Computed values

Formula & Space group & Functional & Formation energy [eV per atom] \\
\hline
Co5Ni2 & C2/m, no. 12 & r2SCAN & 0.00 \\